First-principles data

* WTeO6 (R-3), +2% biaxial strain parallel to (0001): PET-OMat-S (machine-learned potential) ΔE vs. the undeformed cell 3.730 meV per atom, average in-plane normal stress (+ tensile, − compressive) 2.289 GPa